Compound, Space group, System, Theory, Remark, Result, experiment
(11-20) Cl2INa surface, No. 194, t_film = 10.9 Å, r2SCAN+rVV10, doubtful: it includes the strain energy of another functional's geometry, surface formation energy 0.2 J m⁻², -
AlGa, No. 38, "Cd_Al (next to 8 Al and 2 Ga), substituted fraction x = 1/15", DFT (r2SCAN), -, a 8.943 Å; b 2.785 Å; cell length c 8.573 Å; average distance from the impurity site to the 10 nearest atoms 2.879 Å; relative change in volume per atom 1.335 %, -
chalcopyrite CdGeAs2, I-42d, "Mg substituting for Ge, 1 in 8", LAK, -, calculated largest gap near EF 0.595 eV; calculated gap between the highest occupied and lowest unoccupied levels 0.000 eV, "undoped CdGeAs2 (chalcopyrite, I-42d): band gap 0.53 eV (298 K)"
(100) As2GaIn4Sb3 surface, No. 44, t_film = 6.7 Å, DFT (LDA), doubtful: it includes the strain energy of another functional's geometry, surface formation energy 0.6 J m⁻², -
CaCo5, No. 191, "Ta_Ca, substituted fraction x = 1/6", PBEsol+DMFT, -, maximum dynamically screened moment of a d shell in the paramagnetic state 1.014 μ_B; largest equal-time local magnetic moment of any d shell 1.639 μ_B, -
InMnF3, Ama2, -, hybrid DFT (HSE06), not the ground state; doubtful: it includes the strain energy of another functional's geometry, formation energy from the elements -2.3 eV/atom, -
(010) Ge4MoW surface, No. 65, t_film = 4.1 Å, DFT (LDA), -, electron work function 4.7 eV, -
AgCu8, R-3, -, r2SCAN+SOC, doubtful: it includes the strain energy of another functional's geometry, formation energy from the elements 0.1 eV/atom, -